DFT results

## ZnInAlTe3Se (P1)
r2SCAN and r2SCAN+rVV10 results
remark: signs depend on the cell's orientation
Pockels coefficient (r61): -0.11 pm/V
Pockels coefficient (r13): -0.06 pm/V
Pockels coefficient (r33): 0.06 pm/V
Pockels coefficient (r62): 0.05 pm/V
Pockels coefficient (r21): 0.03 pm/V
Pockels coefficient (r31): 0.01 pm/V